First-principles data

crystal	symmetry	system	method	remark	result
H2* + Cl* → HCl* + H* over Mo(321) at an Cl precoverage of 7.2 per nm²	-	supercell area of 1.11 nm²	optB88-vdW//rev-vdW-DF2	not checked against measurements	ΔE_rxn (species adsorbed separately) 1.06 eV
SiH3CH3* → SiH2CH3* + H*, Co/Si-terminated CoSi(100), 3.2 Me-amd nm⁻² precoverage	-	1.56 nm² cell, Me-amd: N,N'-dimethylacetamidinate	rev-vdW-DF2	this method missed its lab check on clean surfaces' barriers; it may split as it lands; the layer has a lower arrangement that the search missed	activation energy from the adsorbed reactant 0.68 eV
polar orthorhombic (Pca21) Hf0.5Zr0.5O2 with Al on 6.25% of the cation sites and F on 3.12% of the anion sites	-	stress-free, one quasi-random Hf15Zr15Al2O62F2 cell, uniform polarization reversal with oxygen crossing the cation planes, through Pbcm	HSE06 on r2SCAN+rVV10 geometries	-	theoretical energy gap (at the transition state) 5.67 eV
interstitial O at the metastable form of the coincidence interface of IrAl(110) with O-terminated α-quartz SiO2(0001)	-	A = 1.27 nm² per solute, coincidence lattice of 10:6 surface meshes, azimuthal rotation 0°, SiO2 strained by 1.4% and -0.6%	r²SCAN	this method missed its lab check; an idealized interface, with no sites tried inside the SiO2; the partner has distorted; the clean interface may be only metastable; the host has moments that may be an artifact; the conductor would break within itself first; the fracture surfaces are metastable; the bare oxygen-rich face may have a lower form	Δ(2γ_int) per solute atom in the Rice-Wang model, solute on the IrAl fracture surface (negative = embrittling) -2.33 eV; change in ideal work of separation per unit area on solute segregation, solute remaining on the IrAl surface -0.29 J m⁻²
BN	F-43m	interstitial Al, charge +1, no free-carrier scattering, 1e20 defects/cm³	PBEsol (partly with r2SCAN force constants) + T-matrix and Boltzmann transport	the same calculation in r2SCAN missed its lab check on dopants that give free carriers; the defect's scattering is probably a little low; from a small supercell, whose images affect the defect strongly	mean phonon-defect scattering rate τ⁻¹ at 3 THz from the force-constant perturbation V_K alone 5.9 ns⁻¹; mean phonon-defect scattering rate τ⁻¹ at 4 THz from the force-constant perturbation V_K alone 38 ns⁻¹; mean phonon-defect scattering rate τ⁻¹ at 6 THz from the force-constant perturbation V_K alone 400 ns⁻¹; mean phonon-defect scattering rate τ⁻¹ at 8 THz from the force-constant perturbation V_K alone 230 ns⁻¹; mean phonon-defect scattering rate τ⁻¹ at 12 THz from the force-constant perturbation V_K alone 190 ns⁻¹; mean phonon-defect scattering rate τ⁻¹ at 16 THz from the force-constant perturbation V_K alone 210 ns⁻¹
zircon-type ZrSiO4	-	O-site N (N_O), charge +2, spin 1/2, about C1 symmetry, nucleus: Zr with 8 O at 2.04 to 2.53 Å, 3.43 Å from the atom with the most spin	PBEsol on HSE06 geometries	a lower, rearranged state exists	quadrupole interaction constant eQV_zz/h for zirconium-91 -43.4 MHz; spin-up minus spin-down electron count in the atom's Voronoi cell 0.006 electrons
reaction Al(dmap)* → Al* + dmap* on Al-terminated Ni2Al3(10-11)	-	dmap: 1-dimethylamino-2-propoxide	RPBE//rev-vdW-DF2	DFT didn't follow the whole path	activation energy from the adsorbed reactant 0.73 eV
4H-silicon carbide	-	pair made of C-site Cl and Si-site vanadium, 4H polytype, charge -1, spin 3/2, on the hexagonal site of C and the hexagonal site of Si, about Cs symmetry, nucleus: Cl with 2 Si at 2.19 to 2.20 Å and 1 V at 2.34 Å, part of the defect, 2.34 Å from the atom with the most spin	r2SCAN on HSE06 geometries	the isotropic part lacks core polarization; in a test radical the isotropic part was over 25% off the all-electron value	³⁵Cl isotropic HFCC 6.53 MHz; ³⁵Cl dipolar hyperfine constant T (A∥ = a_iso + 2T) 0.88 MHz
magnesium oxide	-	pair made of Mg-site Ga and Mg-site Li (Ga_Mg–Li_Mg), energetically preferred configuration in each charge state	HSE06	the pair may not be bound; not checked against measurements	relaxation volume in charge state -2 with the Fermi level at the valence band maximum 16.5 Å^3; relaxation volume in charge state -2 with the Fermi level at the conduction band minimum -4.2 Å^3; lower bound over defect orientations of the formation energy change per unit tensile biaxial strain in the (001) plane, charge -2, Fermi level at VBM -234 meV/%; biaxial strain coefficient of the defect formation energy ((001) plane, tensile positive), highest value over all orientations, charge state -2, Fermi energy at the valence-band edge -232 meV/%; minimum ∂E_form/∂ε over orientations, uniaxial tension along [110] with lateral relaxation, charge state -2, Fermi level at E_v -119 meV/%; formation energy change per unit tensile strain under [110] uniaxial stress, highest value over orientations, q = -2, E_F at the valence band maximum -102 meV/%
bare (-111) surface of monoclinic ZrO2	-	O atom (in C12H10Co2O6; bonded to C, and to Zr of the surface; O-C 1.24 Å, O-surface Zr 2.22 Å) of reacted dicobalt hexacarbonyl tert-butylacetylene (rearranged), surface concentration Γ = 0.75 nm⁻²	HSE06 ΔSCF on r2SCAN+rVV10 geometries	its lab check passed, but had no case like this; other products may be lower	O 1s binding energy (referenced to the vacuum level of the adsorbate-free surface, calibrated to one measured line) 536.68 eV; O 1s relative binding energy (substrate line set to zero) 1.51 eV
Si vacancy with added H near the interface of SiO2 on Si(001) (model 3)	-	in the silicon, 3.4 Å away from interface 1	r²SCAN	one site in one model; includes a wider rearrangement of the stack; its rebonding leaves an atom further out short of a bond; not checked against measurements	H binding energy at fixed charge state q = -1 (free-atom reference, positive = bound) 3.13 eV; energy required to remove H as a free atom with E_F at the bottom of the Si conduction band 3.13 eV
dissociation of adsorbed N2H4 into adsorbed NH2NH and H on Ru(10-15) with 1.8 preadsorbed Cp ligands per nm²	-	supercell area of 1.69 nm²	harmonic transition-state theory on r2SCAN+rVV10//rev-vdW-DF2	the same calculation in rev-vdW-DF2 missed its lab check on clean surfaces' barriers	log10 of the rate constant of the forward reaction in s⁻¹ at 200 °C 7.8; log10 of the rate constant of the forward reaction in s⁻¹ at 300 °C 8.8; log10 of the rate constant of the forward reaction in s⁻¹ at 400 °C 9.5; log10(k_rev/s⁻¹) at 300 °C, per site at unit coverages 2.3
WOCl4 + CH3CH2OH → WO(CH3CH2O)Cl3 + HCl (gas-phase protonolysis)	-	-	PW6B95-D3(BJ)//ωB97X-D3(BJ)	the same calculation in ωB97M-V missed its lab check on activation energies	ΔH‡ (298 K, singlet path, vs. separated reactants) -5.5 kJ mol⁻¹
tantalum diboride	P6/mmm	O bound to the Ta vacancy	r2SCAN+rVV10 on rescaled r2SCAN geometries	not checked against measurements; the real crystal is probably full of vacancies, unlike this ideal one	log10 of the vacancy concentration per host atom required to trap 50% of the O at 100 °C -14.0; log10 of the vacancy concentration per host atom required to trap 50% of the O at 400 °C -8.1; log10 of the vacancy concentration per host atom required to trap 50% of the O at 800 °C -5.5
(1-102) face of alpha-phase Al2O3, hydroxylated to 4.1 terminally bound and 4.1 bridge-bonded OH per nm²	-	Br atom (bonded to Al of the surface; accepting an H bond from O) of reacted HBr (split into Br (on Al) and H (on O)), surface concentration Γ = 0.82 nm⁻²	HSE06 ΔSCF on r2SCAN+rVV10 geometries	not checked against measurements; other products may be lower	Br 3d5/2 XPS chemical shift referenced to the Br atom bonded to H in the free HBr molecule -3.66 eV
palladium silicide	P-62m	Co diffusion via vacancies, substituting for Pd, as a complex with a vacant Pd site	PBEsol on r2SCAN geometries	the same calculation in r2SCAN missed its lab check; a lower path may be missing	activation energy of diffusion at a fixed vacancy concentration 1.62 eV
hydroxylated h-La2O3(0001) with 10.0 OH nm⁻²	-	surface O atom (bonded to 3 La, and to Zr of the adsorbate; 0.3 Å below the adsorbate-free surface's top heavy atom) beside the adsorbed product of the step O-Zr(NEtMe)3* + H2O → O-Zr(NEtMe)2(OH)* + HNEtMe (earlier: Zr(NEtMe)4 binds at O-H and loses NEtMe as HNEtMe), surface concentration Γ = 0.83 nm⁻²	r2SCAN on r2SCAN+rVV10 geometries	one of several forms of this termination; the surface is metastable, as it has a lower form; the product may have lower forms	ground-state Bader charge of O -1.28 e
SiO2 on InGaZnO4 (both amorphous)	-	W on Ga's site with added H (charge +4; 6.8 Å into the amorphous InGaZnO4 from the interface; nearest its centre are O at 1.1 Å, H at 1.6 Å and W at 1.6 Å) in a stack	PBEsol on HSE06 geometries	atoms' shifts narrowly missed their lab check; one small model of the interface; includes a wider rearrangement of the stack; an unsure alignment	initial-state O 1s BE with the defect minus that without it, for one atom 1.1 Å from the defect center 1.03 eV; initial-state O 1s BE with the defect minus that without it, for one atom 1.7 Å from the defect center 1.77 eV; initial-state O 1s BE with the defect minus that without it, for one atom 2.3 Å from the defect center 1.68 eV; initial-state O 1s BE with the defect minus that without it, for one atom 2.4 Å from the defect center 1.25 eV; initial-state Ga 2p BE with the defect minus that without it, for one atom 2.5 Å from the defect center 1.22 eV; initial-state O 1s BE with the defect minus that without it, for one atom 2.7 Å from the defect center 2.01 eV
the transition state of the gas-phase ligand exchange Rh(hfac)(CO)2 + AlCl3 → RhCl(CO)2 + Al(hfac)Cl2	-	singlet path, step 2 of 2; hfac: hexafluoroacetylacetonate	ωB97X-D3(BJ)	-	length of the Rh–O bond that is cleaved in the reaction 2.29 angstrom; Mayer bond order of the Rh–O bond broken in the reaction 0.07; length of the Al–Cl bond that is cleaved in the reaction 2.26 angstrom; Mayer bond order of the Al–Cl bond broken in the reaction 0.72; Rh–Cl separation for the bond created by the reaction 2.39 angstrom; Rh-Cl MBO (bond formed on reaction) 0.50
gas-phase reaction Hf(CH3)2Cp2 + SiH(NH2)3 → HfH(CH3)2Cp + Si(NH2)3(cyclo[CHCHCHCHCH])	-	second reactant: a molecular model of a hydride on nitride; surface modeled: silicon nitride	transition-state theory with Eckart tunneling on ωB97M-V//ωB97X-D3(BJ)	not checked against measurements; another of the model's groups binds in the highest saddle, which may lie too low	log₁₀ reaction probability per collision (100 °C, high-pressure limit) -27.7; log₁₀ reaction probability per collision (200 °C, high-pressure limit) -23.4; log₁₀ reaction probability per collision (300 °C, high-pressure limit) -20.6; log₁₀ reaction probability per collision (400 °C, high-pressure limit) -18.6
organosilicate glass (SiCOH) with CH3/Si = 1 (Si22C22O33H66 model)	-	reaction Si-CH3 + HBr → Si-Br + CH4 of one molecule with one Si-CH3 bond, at one 1.84 Å bond picked as typical, with the attacked Si bonded to O at 1.62, O at 1.63, O at 1.63 and C at 1.84 Å, and the leaving C to 3 H and 1 Si at angles of 111°, 111° and 111° to the bond, with the molecule beside it, before it reacts	r2SCAN+rVV10	the glass is a bond-switching model	Bader charge on the attacked Si atom 3.16 e; QTAIM charge of the leaving C atom -0.75 e; atoms-in-molecules (AIM) net charge of the molecule's bromine -0.27 e; atoms-in-molecules (AIM) net charge of the transferred hydrogen 0.26 e
indium gallium oxide (amorphous, 1 In per 1 Ga)	-	O atom (bonded to 2 In and 1 Ga at 1.89 to 2.13 Å), defect-free quenched configuration #8	LAK on r2SCAN geometries	such values missed their lab check; a learned potential made the glass	electric quadrupole coupling constant C_Q of the O-17 nucleus 3.04 MHz
silicon	-	pair made of Te at a substitutional site and Te at a substitutional site (Te_Si–Te_Si), total magnetization (μB): 0 for q = +2, 1 for q = +1	HSE06	it has rearranged away from the named sites; from an extrapolated curve; such barriers missed their lab check, and real ones can be far lower	classical electron trapping barrier from configuration-coordinate potential energy curves, defect charge +2 before capture 0.77 eV
P42/nmc-phase Hf0.25Zr0.75O2 whose cation sites are 12.5% La and whose O sites are 3.12% vacant, the vacancies compensating the dopant	-	no applied stress, one SQS realization with cell contents Zr21Hf7La4O62	HSE06	not checked against measurements; the tetragonal cell is distorted, and is tetragonal only on average	theoretical energy gap (counting any defect levels) 5.50 eV